## trigonal Fe3B7O13Cl boracite
r²SCAN+U results
isochoric specific heat at 298 K: 0.669 J/(g K)

## monazite LaPO4
DFT (r2SCAN) results
isochoric specific heat at 298 K: 0.434 J/(g K)

## BaSrAuP [F-43m]
r²SCAN+rVV10 results
isochoric specific heat at 298 K: 0.215 J/(g K)

## BaPr2CoS5 [I4/mcm]
DFT (r2SCAN) results
isochoric specific heat at 298 K: 0.328 J/(g K)

## GeO2 [I-4m2]
DFT (r2SCAN) results
isochoric specific heat at 298 K: 0.499 J/(g K)

## Mo2O3 [R-3c]
r²SCAN+U results
isochoric specific heat at 298 K: 0.397 J/(g K)

## Al5As3S3 [Pmm2]
DFT (r2SCAN) results
isochoric specific heat at 298 K: 0.518 J/(g K)

## Ca8P5Cl [I-4]
DFT (r2SCAN) results
isochoric specific heat at 298 K: 0.635 J/(g K)

## double perovskite Cs2NaFeCl6 [Fm-3m]
r²SCAN+U+rVV10 results
isochoric specific heat at 298 K: 0.427 J/(g K)

## VS3O9 [Cc]
r²SCAN+U results
isochoric specific heat at 298 K: 0.734 J/(g K)

## Cu(PF6)F [Imma]
DFT (r2SCAN) results
isochoric specific heat at 298 K: 0.720 J/(g K)

## ordered PbZr0.2Ti0.8O3 [Cmm2]
DFT (r2SCAN) results
isochoric specific heat at 298 K: 0.325 J/(g K)